First-principles data

r2SCAN predicts that the bcc Mo(110) / 3 atomic planes of N-terminated rock-salt TiN(111) / bcc W(110) junction (from bottom to top, 10:9:10 cell coincidence, strain no more than 1.1%, close-packed rows aligned) (remark: this method missed its lab check; an idealized interface) has a work of adhesion Wad between the bottom Mo layer and the TiN of 4.15 J/m2 and an interface work of adhesion, TiN/top W of 4.41 J/m2.